Si-I, Ga-Co pair (Ga_Si–Co_i), charge 0, spin 1, about C3v symmetry, nucleus: Si with 4 Si at 2.34 to 2.39 Å and 1 Co at 2.45 Å, 2.45 Å from the atom with the most spin, mean of 3 alike by PBEsol on HSE06 geometries (remark: the isotropic part lacks core polarization) -> A_iso(²⁹Si) -2.52 MHz, axial spin-dipolar term b of the ²⁹Si A-tensor (A∥ = a_iso + 2b) 1.23 MHz